Calculated properties

Formula & Symmetry & Functional & Remark & Alloy formation enthalpy from the Ibam parent compounds Mg₂RhCoSb₂ and Mg₂NiCoSb₂ [meV atom⁻¹] \\
\hline
orthorhombic Mg₄NiRhCo₂Sb₄ & I222 & HISS & doubtful: it includes the strain energy of another functional's geometry & -23.43 \\